DFT results

[r2SCAN on r2SCAN+rVV10 geometries] vacuum-separated Hf0.5Zr0.5O2 (001) slab containing 3 cation planes and constructed from the non-centrosymmetric orthorhombic structure (space group Pca2_1), polar axis c, Hf and Zr in alternate planes, with 1 × (OH⁻ added on the positive face and H⁺ added on the negative face) per 26 Å² cell (remark: not checked against measurements; the bare film is only metastable): ΔE_rxn per pair of charges added to the faces (clean-slab reference, H2O consumed, exothermic if negative) = -3.368 eV
[LDA on r2SCAN+rVV10 geometries] a free-standing (010) film of 4 cation layers cut from polar orthorhombic (Pca21) ZrO2, polar axis c, with 2 × (O replaced by 2 F) on each face per 27 Å² cell (remark: not checked against measurements; the bare film is only metastable; it may have no barrier to the lower form; only metastable): energy of the exchange reaction between the bare film and HF, evolving H2O, per O replaced by 2 F (negative if exothermic) = -2.466 eV
[r2SCAN on r2SCAN+rVV10 geometries] a free-standing (101) film of 8 cation layers cut from non-polar orthorhombic (Pbcn) HfO2, indexed on a 4.9 × 5.7 × 5.2 Å cell, with 3 H2O taken up on each face per 41 Å² cell (remark: the same calculation in r2SCAN+rVV10 missed its lab check; the bare film is only metastable): energy of adsorption on the initially bare film, per H2O (negative when energetically favoured) = -1.568 eV